First-principles data

Crystal  Symmetry  Theory  Remark  Magnetic moment [μB/atom]
ordered VI1.25Br0.75  Cm  DD-r²SCANH  not the ground state  1.00